Calculated properties

a-InGaZnO<sub>4</sub> (cooling rate 270 K/ps), O atom (bonded to 2 In and 2 Zn; to 3 In and 1 Zn without the defect; 1.69 Å from the defect) at an O vacancy (charge +2; the missing O was bonded to 2 In and 2 Zn; nearest metals Zn at 1.6 Å, Zn at 1.9 Å, In at 2.5 Å, In at 2.6 Å and Ga at 3.0 Å) by HSE06 on r2SCAN geometries (remark: such values missed their lab check; a learned potential made the glass; includes a lasting rearrangement of the glass) => ¹⁷O quadrupole coupling constant (C_Q) -3.01 MHz